{"formula": "LiCaSn", "sg": "P6̄m2, hexagonal", "case": "(112̄0) facet, 7.3 Å film", "xc": "DFT-HSE06", "theoretical VBM–CBM gap [eV]": 0.00}
{"formula": "TiSn₃S₆Te₂", "sg": "P3m1, trigonal", "case": "phosphorus dopant on a sulfur site (P_S) (site 3 of 6), 1 in 24", "xc": "rVV10", "density of electronic states g(E) within roughly 0.4 eV on either side of the Fermi level [states/eV per atom]": 0.294}
{"formula": "SnSeTe", "sg": "Pnma", "case": "(010) surface, 8.0 Å film", "xc": "rev-vdW-DF2", "CBM depth below vacuum [eV]": 4.62}
{"formula": "NaBeSb", "sg": "P6₃/mmc, hexagonal", "case": "(112̄0) facet, 8.3 Å film", "xc": "r²SCAN+D4", "remark": "doubtful: it includes the strain energy of another functional's geometry", "specific surface energy [J/m2]": 0.80}
{"formula": "Li₃LaNb₄O₁₂", "sg": "Im3̄, cubic", "xc": "PBEsol+DMFT", "largest persistent d-electron local moment in the paramagnet [μB]": 0.126, "maximum short-time (τ = 0) d-shell moment [μB]": 1.415}
{"formula": "TiWMoAl₉", "sg": "Fmm2, orthorhombic", "case": "neutral aluminum monovacancy (V_Al) (next to 8 Al, 2 Mo and 2 W), 36-atom cell", "xc": "r²SCAN+SOC", "density of electronic states g(E) within roughly 0.4 eV on either side of the Fermi level [states/eV per atom]": 0.240}
{"formula": "BaCoTe₂O₈", "sg": "C2/m, monoclinic", "case": "(100) facet, 8.4 Å film", "xc": "DFT-PBEsol", "net spin moment [Bohr magnetons per atom]": 0.25}
{"formula": "Co2ZnAl3", "sg": "P4/mmm", "case": "(110) surface, 8.1 Å film", "xc": "DFT-HSE06", "net spin moment [Bohr magnetons per atom]": 0.40}
{"formula": "Mg₃Zn₄O₇", "sg": "Imm2, orthorhombic", "case": "calcium dopant on a magnesium site (Ca_Mg) (site 2 of 2), 1 in 6", "xc": "r²SCAN+SOC", "remark": "doubtful: it includes the strain energy of another functional's geometry", "substitution energy [eV]": -0.02}
{"formula": "ZrSeTe", "sg": "C2/m", "case": "sheet, 1 layer", "xc": "DFT (LDA)", "density of electronic states g(E) within roughly 0.2 eV on either side of the Fermi level [states/eV per atom]": 0.165}
{"formula": "BaZnSe2", "sg": "P42/m", "case": "(101) surface, 4.3 Å film", "xc": "DFT-HSE06", "theoretical VBM–CBM gap [eV]": 3.02}
{"formula": "In₂S₅", "sg": "Cc, monoclinic", "case": "neutral sulfur monovacancy (V_S) (site 3 of 5), 28-atom cell", "xc": "DFT-HSE06", "remark": "doubtful: this method may have relaxed the cell to another structure than the given one", "theoretical largest energy gap near the Fermi level [eV]": 1.839, "theoretical energy separation between the highest filled and lowest empty states [eV]": 1.839}
{"formula": "TiRhAs", "case": "(110) thin film, about 8 Å thick (on the ordered crystal's own axes), with Bi for the outermost As", "xc": "DFT (LDA)", "remark": "doubtful", "work function [eV]": 4.39}
{"formula": "MgHg₄Te₅", "sg": "Cm, monoclinic", "case": "bismuth dopant on a tellurium site (Bi_Te) (site 5 of 5), 1 in 15", "xc": "DFT-PBEsol", "theoretical energy separation between the highest filled and lowest empty states [eV]": 0.000}
{"formula": "Ga₈P₃As₅", "sg": "R3m, rhombohedral", "case": "neutral antisite phosphorus on the gallium sublattice (P_Ga) (site 5 of 8), 48-atom cell", "xc": "DFT-HSE06", "theoretical largest energy gap near the Fermi level [eV]": 0.647, "theoretical energy separation between the highest filled and lowest empty states [eV]": 0.647}
{"formula": "PdSnSe₃", "sg": "C2/m, monoclinic", "case": "neutral tin monovacancy (V_Sn), 30-atom cell", "xc": "r²SCAN+rVV10", "average displacement of first-nearest-neighbor atoms away from the defect site [Å]": -0.579, "maximum displacement of a host atom from its unrelaxed position [Å]": 1.176}